Task: estimate the r2SCAN molecular dynamics result for a recoiling Al atom in AlN (aluminum nitride) [P63mc] (wurtzite structure, bonded to 4 N, 192-atom cell at 0 K, kicked along [-0.73 1 -0.27 -0.28], 43° from pointing at a bonded neighbour, on a line that passes 1.0 Å from the N atom 3.5 Å ahead) (remark: not checked against measurements; from the kinematics of one head-on collision with a free atom).
Answer: kinematic threshold energy Eth of incident H ions for any lasting lattice damage 611 eV, kinematic threshold energy Eth of incident He ions for any lasting lattice damage 188 eV, kinematic threshold energy Eth of incident B ions for any lasting lattice damage 104 eV, kinematic threshold energy Eth of incident F ions for any lasting lattice damage 87.4 eV, kinematic threshold energy Eth of incident Ar ions for any lasting lattice damage 88.1 eV and kinematic threshold energy Eth of incident As ions for any lasting lattice damage 109 eV

Task: estimate the r2SCAN molecular dynamics result for a recoiling As atom in AlAs (aluminum arsenide) [F-43m] (bonded to 4 Al, 144-atom cell at 0 K, kicked about 3° off [-1-1-1], 3° from pointing at a bonded neighbour, on a line that passes 0.1 Å from the Al atom 2.5 Å ahead) (remark: not checked against measurements; from the kinematics of one head-on collision with a free atom).
Answer: kinematic threshold energy Eth of incident H ions for any lasting lattice damage 218 eV, kinematic threshold energy Eth of incident He ions for any lasting lattice damage 59.2 eV, kinematic threshold energy Eth of incident B ions for any lasting lattice damage 25.9 eV, kinematic threshold energy Eth of incident F ions for any lasting lattice damage 17.7 eV, kinematic threshold energy Eth of incident Ar ions for any lasting lattice damage 12.6 eV and kinematic threshold energy Eth of incident As ions for any lasting lattice damage 11.4 eV

Task: estimate the r2SCAN molecular dynamics result for a recoiling Mo atom in MoS2 (molybdenum disulfide) (2H polytype, bonded to 6 S, 150-atom cell at 0 K, at r2SCAN+rVV10's lattice, kicked along [-1 0.5 0.5 0.29], 24° from pointing at a bonded neighbour, on a line that passes 1.0 Å from the S atom 2.2 Å ahead) (remark: not checked against measurements; from the kinematics of one head-on collision with a free atom).
Answer: kinematic threshold energy Eth of incident H ions for any lasting lattice damage 479 eV, kinematic threshold energy Eth of incident He ions for any lasting lattice damage 128 eV, kinematic threshold energy Eth of incident B ions for any lasting lattice damage 54.1 eV, kinematic threshold energy Eth of incident F ions for any lasting lattice damage 35.7 eV, kinematic threshold energy Eth of incident Ar ions for any lasting lattice damage 23.7 eV and kinematic threshold energy Eth of incident As ions for any lasting lattice damage 20.0 eV

Task: estimate the r2SCAN molecular dynamics result for a recoiling Te atom in Sb2Te3 (antimony telluride) (tetradymite structure, bonded to 3 Sb, 140-atom cell at 0 K, at r2SCAN+rVV10's lattice, kicked about 3° off [0001], 53° from pointing at a bonded neighbour, on a line that passes 2.3 Å from the Te atom 3.8 Å ahead) (remark: not checked against measurements; from the kinematics of one head-on collision with a free atom).
Answer: kinematic threshold energy Eth of incident H ions for any lasting lattice damage 366 eV, kinematic threshold energy Eth of incident He ions for any lasting lattice damage 96.6 eV, kinematic threshold energy Eth of incident B ions for any lasting lattice damage 39.6 eV, kinematic threshold energy Eth of incident F ions for any lasting lattice damage 25.3 eV, kinematic threshold energy Eth of incident Ar ions for any lasting lattice damage 15.7 eV and kinematic threshold energy Eth of incident As ions for any lasting lattice damage 12.2 eV